First-principles data

formula & space group & theory & result \\
\hline
CoSbS & P3m1 & r²SCAN & magnetic moment 0.00 μB per atom \\
Pt3Te2Se4 & P3m1 & optB86b-vdW & magnetic moment 0.00 μB per atom \\
Be2CoMnO4 & Pc & r²SCAN+U & magnetic moment 0.00 μB per atom \\
LiCa2OsO6 & P21/c & r²SCAN & largest atomic moment 0.43 μB; magnetisation 0.10 T; size of the spin polarisation at Fermi level 100 %; lead of parallel spins over the best other order 7 meV per magnetic atom \\
MoCl3 & C2/m & GGA-PBE & magnetic moment 0.00 μB per atom \\
Cs2HgPdF6 & I4/mmm & r²SCAN & magnetic moment 0.00 μB per atom \\
CoBe4N & C2/m & r²SCAN & calculated band gap 0.00 eV \\
Gd2Pd2In & P4/mbm & r²SCAN & bulk modulus 89 GPa \\
K3NaS2 & P4/nmm & HSEsol & calculated least direct gap 3.27 eV; density 1.88 g/cm³; energy above competing phases 33 meV/atom \\
NaTlCdTe2 & I-4m2 & r²SCAN+rVV10 & magnetic moment 0.00 μB per atom \\
TiAl2Si & I-4m2 & GGA-PBE & magnetic moment 0.00 μB per atom \\
Li8Bi2O7 & C2/m & r²SCAN & calculated least direct gap 3.67 eV \\
Zn3(SO4)2(TeO3) & P1 & G₀W₀@r²SCAN & calculated excess of the least direct gap over the band gap by G0W0, before the exciton 0.04 eV \\
BaCd2O3 & Pmmn & HSE06 & calculated least direct gap 2.46 eV \\
Lu4Ga2O & I4/mmm & r²SCAN & energy above competing phases 89 meV/atom; states at Fermi level 0.17 per eV per atom \\
SrPbI & P4/nmm & r²SCAN & formation energy -1.18 eV per atom \\